DFT results

At the PBEsol level, SrIrGa<sub>3</sub> [I4mm, #107] shows a formation enthalpy of -0.50 eV atom⁻¹.